First-principles data

Experimentally, unstrained Ti8C5 (trigonal ordered, R-3m) has a = 6.115, c = 14.9 Å. PBEsol predicts that Ti8C5 in R-3m ((11-20) biaxial strain, ε = -0.5%) has a lattice constant a of 6.056 Å, a lattice constant c of 14.65 Å, a density of 4.724 g/cm³, a mean distance to the nearest neighbour of 2.091 Å, a shortest distance from C to its first shell of neighbours of 2.081 Å and a longest distance from C to its first shell of neighbours of 2.144 Å.

PBE predicts that ZrGeSi2O8 in P2/m has a lattice constant a of 4.466 Å, a lattice constant b of 2.890 Å, a lattice constant c of 9.001 Å, a density of 4.975 g/cm³, a mean distance to the nearest neighbour of 1.847 Å and a β of the conventional cell of 90.88 °.